DFT results

formula, system, method, remark, result
(101) surface of α-cristobalite SiO2 with 4.9 Q³ silanols per nm², "reaction Ga-O-H* + Ti(OMe)4 → Ga-O-Ti(OMe)3* + MeOH (next cycle's ligand exchange; following O-H* + GaMe3 → O-GaMe2* + CH4 and then O-GaMe2* + H2O → O-GaMe(OH)* + CH4 and then O-GaMe(OH)* + H2O → O-Ga(OH)2* + CH4; the grafted Ga is bonded to one O and one OH of the surface), computational cell spanning 1.63 nm^2", r²SCAN+rVV10, this method missed its lab check on barriers; the reference surface relaxed to a lower form; the starting fragment isn't quite the equation's, "ΔETS (vs. separated reactants) -1.21 eV; Ea,rev (from adsorbed products) 0.17 eV"
Ge(100)-(2×1):I with one I on each dimer atom, "etch step (*Ge)2(*GeI)GeI + I(g) → (*Ge)2GeI2 + *GeI• (I• breaking the Ge-Ge dimer bond), in-plane supercell area: 1.28 nm2", HSE06-D3(BJ)//r²SCAN+rVV10 with a ωB97M-V cluster correction, r2SCAN+rVV10 missed its lab check on barriers; a barrierless path may exist; its electronic state is in doubt; semilocal DFT tends to lower or remove radicals' barriers; without the halogen atom's spin-orbit coupling, ΔETS (relative to the separated reactants) 1.08 eV
Y2Si2O7 in non-crystalline form, "reaction Y-O + NH3 → Y-NH2 + H-O of one molecule with one Y-O bond, lowest value found among bonds of this type", r²SCAN+rVV10, "barely checked against measurements; a learned potential made the glass; probably about 0.2 eV too low, to judge by coupled cluster on molecules; the search is unsure in glasses with a metal; the attacked bond doesn't fully break", transition state energy ETS (referenced to the free gas and pristine glass) -0.09 eV